DFT results

We ran r2SCAN with HSE06 band edges on Cr on B's site in Al7BN8 (Cm) (an ordered alloy) (remark: less sure for a partly filled d or f shell; a charge may not be stable; an unsure finite-size correction; the host's gap may be too narrow; this method missed its lab check) and found that its transition level above valence band (+3/+2) is 0.06 eV and its transition level below conduction band (+3/+2) is 5.02 eV.

We ran PBE0-D3(BJ)/SMD//B3LYP-D4 on the wet-etch step in which aqueous OH⁻ and N(CH3)4⁺ together break the Ge-Si bond of the SiGe model GeH(SiH3)(OH)-SiH3 (3 additional explicit water molecules, 1 M preassociated etchant, direct pathway without adduct formation) (remark: this method missed its lab check; ωB97M-V's barriers for Ge and SiGe are far above those from measured etch rates) and found that its Gibbs energy barrier at 25 °C (largest rise from the reactants or any minimum reached first) is 86.5 kJ/mol and its log10 of the Eyring rate per bond in s⁻¹ (25 °C, 1 mol/L of preassociated etchant) is -2.4.

When a ligand-exchange intermediate for Sc(CH3)2Br(g) + Al(CH3)3(g) → Sc(CH3)3(g) + Al(CH3)2Br(g) (on the singlet surface, new bonds made with the old ones still present) is calculated with PW6B95-D3(BJ)//ωB97X-D3(BJ) (remark: not checked against measurements), the enthalpy at 298 K relative to the separated reactants is -137.1 kJ/mol.

When the complex formed by Ag at the Zn position and Li at the Zn position (Ag_Zn–Li_Zn) in wurtzite zinc monoxide (P6_3mc) (charge -1, spin 1/2, about Cs symmetry, nucleus: Zn with 4 O at 1.94 to 1.99 Å, 3.0 Å from the atom with the most spin, mean of 2 alike) is calculated with HSE06 (remark: the isotropic part lacks core polarization), the isotropic ⁶⁷Zn hyperfine coupling a is -3.83 MHz and the axial ⁶⁷Zn hyperfine coupling b (A∥ = a + 2b) is -0.53 MHz.

When the reaction Rh(C2H4)2(acac)* → Rh(C2H4)2* + acac* on Rh(111) precovered with 5.1 C2H5 per nm² (1.57 nm² cell, acac: acetylacetonate) is calculated with harmonic transition-state theory on rev-vdW-DF2 (remark: this method missed its lab check on clean surfaces' barriers; DFT didn't follow the whole path; may be too fast, as any rise to the separated fragments isn't counted), the log10 of the forward rate constant in s⁻¹ (200 °C) is -14.8, the log10 of the forward rate constant in s⁻¹ (300 °C) is -9.9, the log10 of the forward rate constant in s⁻¹ (400 °C) is -6.5 and the log10 of the reaction probability per collision from the gas (300 °C, if the layer doesn't block it) is -22.1.

We ran PBEsol on r2SCAN+rVV10 geometries on a shorted metal-ferroelectric-metal structure of Pca2_1 Hf0.5Zr0.5O2(111) with Ru(0001) as top and bottom electrodes (6 cation planes thick, ordered alloy, hcp Ru strained to fit the film, abrupt single-domain model, polarization counted from cubic fluorite, with Mo in place of all the outermost cations and 1 O added for each outermost cation at its top interface, polarized toward the top interface) (remark: not checked against measurements; rough, as the potential in the film isn't linear; the film became distorted at an interface) and found that its shift of the top interface's electron barrier from the stoichiometric interface's is 0.26 eV.

We ran r2SCAN + harmonic transition-state theory on interstitial P (P_i) diffusion in OsAl (Pm-3m) (p(PH3) = p(H2) = 1 bar, assuming a dilute solution and no compound formation) (remark: not checked against measurements) and found that its log10 of the permeability in atoms/(m s) (100 °C) is -33.6, its log10 of the permeability in atoms/(m s) (400 °C) is -8.3 and its log10 of the permeability in atoms/(m s) (800 °C) is 3.6.

We ran r2SCAN+rVV10 on a C atom (bonded to 3 H and C; C-C 1.52 Å) of intact adsorbed GaEt3 on beta-Si3N4 (0001) (clean surface) (adsorbed at an areal density of 0.67/nm²) (remark: the surface is metastable, as it has a lower form; partly dissociated, with a bond stretched by over 18%; at best metastable, as a reacted form is lower) and found that its shortest bond length C-H is 1.09 Å, its longest bond length C-H is 1.12 Å and its height above the adsorbate-free surface's top heavy atom is 2.0 Å.

When NH3* + I* → NH2* + HI* on Mo(321) predosed to 6.3 I per nm² (1.11 nm² surface supercell) is calculated with harmonic transition-state theory on rev-vdW-DF2 (remark: this method missed its lab check on clean surfaces' barriers; an adsorbed state may be short-lived), the log10 of the backward rate constant in s⁻¹ (300 °C, per site at unit coverages) is 6.2.

We ran r2SCAN+rVV10 on the reaction Nb-O + H2 → Nb-H + H-O of one molecule with one Nb-O bond in Nb2O5 in non-crystalline form (at one 1.88 Å bond picked for a low transition state and for a low product, with the attacked Nb bonded to 5 O, and the leaving O to 2 Nb at an angle of 99° to the bond, in the product) (remark: a learned potential made the glass; other bonds change too; reducing the cations instead may be far more favourable; the attacked bond doesn't fully break) and found that its distance from the attacked Nb to the leaving O is 2.10 Å, its distance from the attacked Nb to the molecule's attacking H is 1.84 Å, its distance from the molecule's attacking H to the transferred H is 2.23 Å and its distance from the leaving O to the transferred H is 1.01 Å.

When NO adsorbed on Cl-terminated Si(111), with one Cl on each top Si atom (coverage 0.87 per nm², reacted: its N on 2 Si, its O on 1 Si, inserted into a surface bond, and in the surface 1 Si-Si bond opened) is calculated with r2SCAN+rVV10 (remark: not checked against measurements; other products may be lower), the reactive adsorption energy from the gas (negative if exothermic) is -0.23 eV.

We ran r2SCAN+rVV10 on rescaled PBEsol geometries on the solute element Ag at the (111)-oriented free surface of iridium (Ir) (Fm-3m) (unreconstructed stepped (332) slab, type-B close-packed step edge with a triangular microfacet, terraces 12.5 Å across, 8.1 Å of step per Ag impurity, with Ag on an outermost-layer Ir site at the centre of the terrace taken as zero) (remark: not checked against measurements) and found that its site energy (in place of a step-edge Ir atom) is -0.58 eV, its site energy (in place of a top-layer Ir atom at the step's foot) is 0.96 eV, its site energy (attached to the step as an adatom, with the extra Ir atom at the bulk's energy) is -0.58 eV and its site energy (as an adatom on the terrace, with the extra Ir atom at the bulk's energy) is -0.07 eV.